Computed values

When interstitial oxygen near the interface of SiO2 on (001) Si under a biaxial tension of 1.5% (5.1 Å inward from interface 2 in amorphous SiO2, bonded to 1 O + 1 Si at q = 0 and to 2 Si at q = -2) is calculated with DFT-r2SCAN (remark: one site in one model; the defect moves or rebonds away from this site; not converged with the cell's size; its depth differs with its charge; the same calculation in HSE06 missed its lab check), the Hubbard U of the defect level, U_eff, with q = -1 as the middle charge state is 0.69 eV.
When interstitial O in amorphous In-Ga-Zn oxide (In:Ga:Zn = 3:2:1) (at a site where it rests at charge 0 as a peroxide ion, with O bonded to In at 2.11 Å, In at 2.34 Å, In at 2.56 Å, and O bonded to In at 2.17 Å, In at 2.26 Å, In at 2.31 Å) is calculated with DFT-r2SCAN (remark: a learned potential made the glass; not checked against measurements, and a related check on crystals missed; a single hole may be bound too weakly; one site in one model; a lower form exists; includes a lasting rearrangement of the glass), the effective electron correlation energy (U) is 0.06 eV.